Computed values

[WC] BaAg4Sb2 (P42/mnm, tetragonal): volume = 23.5 Å³/atom